Calculations on Co2Ca2BSi [Immm] (-2% (100) biaxial strain) with r²SCAN (remark: doubtful) yield a strain energy of 6.801 meV per atom.

With HISS, we obtain for Sc2Hg2Au2TeS5 [P1] a V/N of 26 Å³ per atom.